According to PBEsol ΔSCF on HSE06 geometries, a Hf atom (bonded to 6 O at 1.97 to 2.19 Å; 2.7 Å from the defect's centre; 1.7 Å into the monoclinic HfO2 from the interface) at interstitial H (charge +1; 0.2 Å into the monoclinic HfO2 from the interface) in a stack of amorphous SiO2 with a monoclinic HfO2(001) overlayer (remark: atoms' shifts narrowly missed their lab check; one small model of the interface; the frozen core made Hf's shifts 21% too large in test molecules) has a core-level Hf 4f binding-energy shift (relative to the same atom without the defect) of 0.71 eV, an initial-state part of the Hf 4f shift (relative to the same atom without the defect) of 0.72 eV and a final-state (screening) part of the Hf 4f shift (relative to the same atom without the defect) of -0.01 eV.
According to optB88-vdW//rev-vdW-DF2, RuCl2(CO)3 adsorbed on Al-terminated RuAl(100) with 14.9 × 10¹⁴ atoms/cm² of predeposited Al (periodic surface cell of 1.61 square nanometres) (remark: the same calculation in rev-vdW-DF2 missed its lab check on clean surfaces; the surface itself rearranges; it may split as it lands; the layer is metastable) has an adsorption energy (negative if bound) of -4.47 eV.
According to PBEsol, the band of the Si-O stretch of OH bonded to Si (the lower in wavenumber of 2 such; 5 modes per cell) on α-quartz SiO2(10-10) with 7.6 vicinal silanols per nm² (1.3 nm² cell) has a mean length of the stretching bonds of 1.645 Å.
At the r²SCAN level, a Ga dopant on a Zr site (Ga_Zr) in monoclinic ZrO2 (spin state with total moment 1 μB for defect charge 0 and 0 μB for defect charge -1) (remark: the same atoms are lower as another defect; the host also self-traps holes; from an extrapolated curve; such barriers missed their lab check, and real ones can be far lower) shows a classical capture barrier from the configuration-coordinate curves (hole capture at charge -1) of 0.13 eV and a Marcus capture barrier (hole capture at charge -1) of 0.16 eV.
At the PBEsol on HSE06 geometries level, the N–vacancy complex (N_O–V_O) in B1 MgO (charge 0, spin 1/2, about C2v symmetry, nucleus: Mg with 5 O at 2.02 to 2.09 Å, with the most spin, mean of 2 alike) (remark: the isotropic part lacks core polarization) shows an isotropic ²⁵Mg hyperfine coupling a of -15.3 MHz and an axial ²⁵Mg hyperfine coupling b (A∥ = a + 2b) of -1.46 MHz.
According to DD-r²SCAN, S on N's site next to a vacancy of Al in wurtzite AlN in P63mc (in its lowest form at each charge) (remark: not checked against measurements) has a lowest principal value of the elastic dipole (positive if it expands the crystal) (charge -1, Fermi level at the valence band top) of 8.9 eV, a middle principal value of the elastic dipole (positive if it expands the crystal) (charge -1, Fermi level at the valence band top) of 16.9 eV and a highest principal value of the elastic dipole (positive if it expands the crystal) (charge -1, Fermi level at the valence band top) of 21.1 eV.
According to ωB97M-V//ωB97X-D3(BJ), the gas-phase reaction between WO2Cl2 and GeH2 yielding the insertion product WO2(GeH2Cl)Cl (remark: this method missed its lab check on transition metals' reaction enthalpies) has a reaction enthalpy at 298 K of -122.7 kJ/mol, a Gibbs energy of reaction at 100 °C and 1 bar of -68.9 kJ/mol, a Gibbs energy of reaction at 200 °C and 1 bar of -53.5 kJ/mol, a Gibbs energy of reaction at 300 °C and 1 bar of -38.2 kJ/mol and a Gibbs energy of reaction at 400 °C and 1 bar of -22.8 kJ/mol.
At the RPBE//r²SCAN+rVV10 level, the reaction AsH2* + H* → AsH* + H2(g) (elimination from an adsorbed fragment; the group's H leaves with the other site's H) at two bonded surface atoms (Ga-AsH2 and P-H) on otherwise bare GaP(110) surface (computational cell spanning 1.25 nm^2) (remark: not checked against measurements) shows a reaction energy (to the separated products) of 0.51 eV, a reaction energy (to the adsorbed products, before desorption) of 0.56 eV and a desorption energy of the gaseous product of -0.04 eV.